First-principles data

Within HSE06, Co on In's site in ZnInGaO4 (space group R3m) (remark: this method missed its lab check on levels) is found to have a zero-phonon line (ZPL) for hole capture at q = -1 of 2.05 eV, a structural relaxation energy after a defect of charge -1 captures a hole of 0.91 eV, an average phonon energy ⟨ħω⟩ for hole trapping at a defect of charge -1 of 58 meV, a Huang–Rhys factor (lower bound) for hole capture in the -1 charge state of 15.6, a classical barrier height E_b for nonradiative h⁺ capture at q = -1 of 0.36 eV and a luminescence peak if a centre of charge -1 captures a hole radiatively of 1.14 eV.

One Kr atom in amorphous Ta2O5 was studied in r2SCAN+rVV10 (remark: not checked against measurements; a learned potential made the glass; in some cells one of the path's saddles is unconfirmed, so the barrier may be too low, or the energy may include a settling of the glass), where its permeation energy barrier ΔE_perm (top of the easiest pathway through the glass, with the free gas as zero), median value for 5 cells equals 3.70 eV, its ZPE-corrected E_a for permeation (energy maximum on the lowest-barrier route through the amorphous solid, relative to the free gaseous permeant, median of 5 cells) equals 3.72 eV, its median diffusion barrier over 5 cells (highest point on the lowest-barrier path through the glass, relative to the lowest-energy site) equals 3.23 eV and its diffusion barrier including zero-point energy, from the lowest-energy site to the top of the easiest path through the glass (median over 5 cells) equals 3.24 eV.

Within optB86b-vdW on r2SCAN geometries, Fe migration by the vacancy mechanism in Ni2Si (space group Pnma) (on Ni's site, paired with a vacancy of Ni, axes b < a < c) (remark: not checked against measurements) is found to have a solute–vacancy binding energy (positive = attractive) of 0.00 eV.

Within RPBE//r2SCAN+rVV10, the reaction H2S(g) → S(surface) + H2(g) on Ru(10-10) + 6.5 S/nm² (adsorbed on the bare surface) (simulation cell with a 0.92 nm² cross-section parallel to the surface) (remark: r2SCAN+rVV10 missed its lab check; r2SCAN+rVV10's magnetism here may be an artefact) is found to have an avg. reaction energy, zero to current coverage of -2.03 eV.

Within r2SCAN+rVV10, the band of the symmetric C-H stretch of CH3 bonded to C (2 modes per cell) at the reacting site after the step Ru(dmbd)(CO)3 → Ru(dmbd)(CO)2* + CO* (dmbd = 2,3-dimethylbutadiene) on clean Al(111) (cell covering 1.1 square nanometres) (remark: the product may have lower forms) is found to have a bond length averaged over the stretching bonds of 1.095 Å and a bond-parallel Cartesian force constant k_∥ between the two bonded atoms of 29.2 eV/Å².

gaseous SiCl2(OH) (name: dichloro(hydroxo)silicon) was studied in binary-encounter-Bethe (BEB) theory on G0W0 levels//ωB97X-D3(BJ) (remark: this method missed its lab check), where its peak electron-impact TICS equals 11.5 Å².

Pt on C's site in Si2CN4 (space group Aea2) was studied in r2SCAN with HSE06 band edges + a polaron self-interaction correction (remark: spin-orbit coupling matters here, and is left out; less sure for a partly filled d or f shell; the host's gap may be too narrow), where its ε(+/0) − E_v equals 0.68 eV and its E_c − ε(+/0) equals 5.10 eV.

Within r2SCAN ΔSCF on r2SCAN+rVV10 geometries, a surface Ni atom (bonded to 9 Ni, and to Co of the adsorbate; 0.1 Å below the adsorbate-free surface's top heavy atom) beside the adsorbed product of the step CoCp(CO)2 → Co(C5H5)(CO)* + CO* on clean Ni(111) (coverage 1.20 × 10¹⁴ cm⁻²) (remark: its lab check passed, but had no case like this; the product may have lower forms; about the mean of a spin-split line) is found to have a Ni 2p3/2 relative binding energy (substrate line set to zero) of 0.04 eV, an initial-state contribution to the substrate-referenced nickel 2p3/2 binding-energy shift of -0.08 eV and a final-state (screening) contribution to the Ni 2p3/2 binding energy shift from the substrate line of 0.12 eV.

Within rev-vdW-DF2, an ordered monolayer of the phosphonic acid C18H39O3P (R-PO(OH)2 → RPO3H* + H*, R = octadecyl, H* on a surface anion) on bare tetragonal SrTiO3(001), TiO2-ended (surface density 3.3 molecules per nm², 1 in each cell) (remark: this kind of calculation missed its lab check) is found to have a monolayer height, measured from the uncoated surface's highest atom to the molecules' highest atom with H omitted of 16.2 Å.

Within RPBE//r2SCAN+rVV10, the etch step (*Si)SiCl3 → *SiCl + SiCl2(g) (SiCl2 leaving; once the site has reacted with 2 HCl) on Si(111) with every top Si atom bearing a single Cl (simulation cell with a 1.15 nm² cross-section parallel to the surface) (remark: r2SCAN+rVV10 missed its lab check on barriers; includes the strain of a crowded layer) is found to have a forward barrier measured from an intermediate of 0.41 eV.

Ir_Sn in cassiterite (tin(IV) oxide) (spin state with total moment 1 μB for defect charge +2 and 2 μB for defect charge +1) was studied in r²SCAN (remark: one charge would lose its carrier to a band; such values missed their lab check), where its accepting-mode phonon energy ħΩ for charge state +2, along the +2/+1 configuration coordinate equals 39 meV, its Franck–Condon energy E_FC in final charge state +1, from the ground-state geometry of initial charge state +2 equals 0.62 eV, its Huang–Rhys factor on the q = +1 potential energy surface, starting from the q = +2 structure equals 12, its accepting-mode phonon energy ħΩ for charge state +1, along the +2/+1 configuration coordinate equals 42 meV and its 0 K emission peak width (FWHM) for capture of a CBM electron by the +2 charge state equals 0.45 eV.

The etch step COF2(g) → COF (on 1 La and 1 O) + F (on 3 La), with the surface's La-O formed (COF2 breaking its C-F bond) on bare hexagonal La2O3(0001) (1.20 nm² cell) was studied in RPBE//r2SCAN+rVV10 (remark: not checked against measurements; the path starts from an adduct; the saddle covers only a later part of the step), where its E(TS) − E(adsorbed reactants) equals -0.01 eV and its E(TS) − E(separated reactants) equals -0.90 eV.

Within RPBE, diffusion of the Si vacancy along the coincidence interface of Si-terminated CoSi2(111) with N-terminated wurtzite AlN(000-1) (matched at 9:13 surface cells, rotated by 13.9°, AlN strained by 0.7% and 0.7%) (remark: the same calculation in r2SCAN missed its lab check; an idealized interface) is found to have a migration barrier along [-101] of 1.70 eV, a migration barrier along [1-21] of 1.70 eV, a lowest-direction migration energy relative to bulk of 0.06 eV and a migration barrier in the easiest direction minus the bulk's, plus the segregation energy of -1.73 eV.

Within r2SCAN+rVV10, the etch step *In + *AsH2 + HF(g) → *In-F + AsH3(g) (HF turning AsH2 into AsH3, with its F going to In; once the site has reacted with 2 HF) on bare In0.5Ga0.5As(110) (1.46 nm² cell) (remark: the alloy is an ordered stand-in) is found to have an outward dipole difference per cell, μ_final − μ_initial, between the surfaces after and before the step, with any gaseous product desorbed of -0.22 e Å.

Within r2SCAN+rVV10, a bilayer of α-In2Se3-type In2S3 (fourfold side down) on α-In2Se3-type In2S3 (fourfold side up) with its upper layer shifted 5/12 of the cell's long diagonal from AcBbA AbBcA stacking (at -4% biaxial strain, sites lettered from the bottom, anions in capitals, AcBbA BcCaB is at 1/3) (remark: not checked against measurements; a layer's own planes slip at some shifts, so it may keep its form only by symmetry) is found to have an energy referenced to the AcBbA BcCaB stacking sequence of 6.81 meV per unit cell, an interlayer separation measured between the facing planes of atoms of 3.115 Å and an electrostatic potential of the top vacuum region relative to the bottom one of 16.5 mV.

Within rev-vdW-DF2 on r2SCAN+rVV10 geometries, the reaction Si-O + H2 → Si-H + H-O of one molecule with one Si-O bond in amorphous SiOₓ with x = 1.75 (modelled as Si40O70) (mean over 3 typical bonds) (remark: barely checked against measurements; the glass is a bond-switching model; probably about 0.2 eV too low, to judge by coupled cluster on molecules) is found to have a TS energy (relative to the isolated molecule and bare glass) of 2.69 eV and an E_TS − E(lowest state of the molecule beside the bond) of 2.60 eV.

Within PBEsol on r2SCAN geometries, Mg migration by the vacancy mechanism in NbC (space group Fm-3m) (on Nb's site, paired with a vacancy of Nb) (remark: not checked against measurements; the ideal crystal is unstable in this method; activation energies built on it missed their lab check) is found to have a migration barrier in all three dimensions of 5.25 eV and an E_saddle,max (solute hops) − E_min (solute–vacancy pair) of 2.86 eV.

diffusion of the interstitial N along the coincidence interface of tetragonal WSi2(110) with Ti-terminated TiN(111) (matched at 4:9 surface cells, rotated by 0.2°, TiN strained by 1.2% and 0.4%) was studied in r²SCAN (remark: this method missed its lab check; an idealized interface), where its migration barrier along [-111] equals 2.09 eV, its migration barrier in the plane, perpendicular to [-111] equals 2.09 eV, its lowest-direction migration energy relative to bulk equals 1.20 eV and its migration barrier in the easiest direction minus the bulk's, plus the segregation energy equals -2.68 eV.

a Pca2_1 Hf0.5Zr0.5O2(001) ferroelectric capacitor with RuAl(110) top and bottom electrodes in short circuit (8 cation planes thick, ordered alloy, CsCl-type RuAl strained to fit the film, abrupt single-domain model, polarization counted from cubic fluorite, with 1/2 O removed and 1/2 N added for each outermost cation at its top interface, at the bottom electrode) was studied in LDA on r2SCAN+rVV10 geometries (remark: the same calculation in r2SCAN+rVV10 missed its lab check; includes any change in the interface's bonding), where its n-type SBH difference between polarization states (away from minus toward the electrode) equals -0.03 eV.

A nearest-neighbor Sc_Zr–Ge_Zr pair in m-zirconium(IV) oxide (charge state -1) was studied in r²SCAN (remark: such values missed their lab check), where its initial-state ΔBE(O 1s) vs. defect-free crystal (single atom at r = 1.1 Å from defect center) equals -0.04 eV, its initial-state ΔBE(O 1s) vs. defect-free crystal (single atom at r = 2.1 Å from defect center) equals 0.08 eV, its initial-state ΔBE(O 1s) vs. defect-free crystal (single atom at r = 2.2 Å from defect center) equals -0.37 eV, its initial-state ΔBE(O 1s) vs. defect-free crystal (single atom at r = 2.4 Å from defect center) equals -0.31 eV, its initial-state ΔBE(O 1s) vs. defect-free crystal (single atom at r = 2.8 Å from defect center) equals -0.44 eV and its initial-state ΔBE(O 1s) vs. defect-free crystal (single atom at r = 2.9 Å from defect center) equals -0.20 eV.

the reaction SiH3(CH3) + HF → SiH2F(CH3) + H2 in aqueous solution (undissociated solutes at 1 mol L⁻¹ in pure water, no explicit solvent molecules) was studied in DLPNO-CCSD(T)/CBS//B3LYP-D4 plus ωB97M-V/SMD solvation (remark: checked against only a few measurements; the continuum hydrates HF too weakly), where its free-energy change ΔG from reactants to products at 25 °C equals -100.7 kJ/mol.

Within LAK on r2SCAN geometries, Sb-doped anatase TiO2 (I41/amd) with 6.25% of the Ti sites substituted (1.8×10²¹ cm⁻³) (neutral dopants in a periodic supercell, undoped r2SCAN lattice parameters, without SOC) (remark: the same calculation in HSE06 missed its lab check) is found to have a computed doping-induced band gap change between the host-like band edges of 0.230 eV.

Within LAK on r2SCAN geometries, an O atom (bonded to 1 Ga and 2 Zn; 2.65 Å from the defect) at an O vacancy holding two H (charge 0; as two H on metals; the missing O was bonded to 2 In and 2 Zn; nearest metals In at 2.0 Å, Zn at 2.1 Å, Zn at 2.2 Å, In at 2.9 Å and Ga at 3.1 Å) in amorphous In-Ga-Zn oxide (In:Ga:Zn = 1:1:4) (remark: such values missed their lab check; a learned potential made the glass) is found to have a ¹⁷O C_Q of 4.42 MHz.

Within r²SCAN, Li-doped Cu Σ5 (310)[001] symmetric tilt grain boundary (fcc) (0.81 nm² per solute atom) (remark: not checked against measurements) is found to have a free-surface segregation energy, ΔE_seg^FS, relative to substitutional solute in bulk Cu, with the solute where cleavage leaves it (negative = segregation favored) of -0.65 eV.

Within HSE06, W on Si's site in 3C-SiC (space group F-43m) (3C polytype, charge 0, spin 1, about Td symmetry, nucleus: Si with 4 C at 1.88 to 1.89 Å, 5.35 Å from the atom with the most spin, mean of 12 alike) (remark: the isotropic part lacks core polarization) is found to have a smallest-magnitude principal value of the ²⁹Si hyperfine tensor of -1.04 MHz, a ²⁹Si hyperfine parameter A_2 (principal values ordered by magnitude) of -1.05 MHz and a ²⁹Si A-tensor eigenvalue of greatest magnitude of -1.32 MHz.

An In atom (bonded to 6 O; 3.89 Å from the defect) at an O vacancy (charge +2; the missing O was bonded to 4 In; nearest metals In at 1.8 Å, In at 2.3 Å, In at 2.5 Å, In at 2.8 Å and Ga at 3.5 Å) in a-InGaO (In:Ga = 2:1) was studied in HSE06 on r2SCAN geometries (remark: such values missed their lab check, which had only other elements; a learned potential made the glass; includes a lasting rearrangement of the glass), where its ¹¹⁵In quadrupolar coupling constant C_Q equals 197 MHz.

Within B3LYP-D4/C-PCM with no outer waters, [Co(C6H6NO6)(H2O)2]- in aqueous media (distorted octahedral, quartet, ligand bound by 1 amine N and 3 carboxyl O; ligand, in any protonation state: nitrilotriacetate) is found to have a d(O–H) of the most positively charged hydrogen of 0.971 Å, a ZPE of 472.3 kJ/mol and a CN(Co) of 6.

Within r2SCAN+rVV10//rev-vdW-DF2, the reaction 9 Cu(P(CH3)3)Cp(g) + 7 Al(CH3)3(g) → Cu9Al4(s) + 3 Al(CH3)2Cp(g) + 6 CpH(g) + 9 P(CH3)3(g) + 15/2 C2H4(g) + 9/2 H2(g) (remark: this method missed its lab check, putting depositions too far uphill) is found to have an electronic energy of reaction of 1.92 eV, a reaction free energy at 200 °C with each gas at 1 bar of -6.36 eV, a reaction free energy at 300 °C with each gas at 1 bar of -7.84 eV and a reaction free energy at 400 °C with each gas at 1 bar of -9.28 eV.

Cr_Zn in wurtzite zinc monoxide (space group P63mc, no. 186) (charge +1, spin 3/2, about Cs symmetry, nucleus: Zn with 4 O at 1.95 to 1.99 Å, 3.32 Å from the atom with the most spin, mean of 2 alike) was studied in r2SCAN on HSE06 geometries (remark: the isotropic part lacks core polarization), where its isotropic part of the zinc-67 hyperfine coupling equals 4.85 MHz and its b(⁶⁷Zn) (hyperfine convention A∥ = a + 2b) equals 0.23 MHz.

Within r²SCAN, indium diffusing interstitially in Ta5N6 (space group P63/mcm, no. 193) (remark: not checked against measurements; the ideal crystal is unstable in this method) is found to have an energy cost of the true interstitial over the most stable form, where it replaces a host atom on its site of 0.10 eV.

Within HSE06-D3(BJ)//r2SCAN+rVV10, the etch step (*O)2SiF2 + HF(g) + H2O(g) → (*O)SiF3 + *OH + H2O(g) (HF breaking the Si-O back bond, with H2O as the proton's relay) on α-quartz SiO2(0001) surface with 9.7 F atoms/nm² (computational cell spanning 1.44 nm² in the surface plane) (remark: r2SCAN+rVV10 missed its lab check on barriers; a barrierless path may exist; a better way to the gas may need less; a state may be no true minimum; the saddle may be that of another motion) is found to have a largest forward energy span between any two states of the reaction profile, including desorption of 0.87 eV.

NF3 on GaN(0001), top Ga atoms three-quarters NH2-terminated and one-quarter NH3-terminated (associative (non-dissociative) adsorption at 0.95 nm⁻²) was studied in r2SCAN+rVV10 (remark: the slab has an unscreened polarization field), where its q_ads (Bader, net) equals -0.02 e and its adsorbate-induced shift of the vacuum level equals 0.04 eV.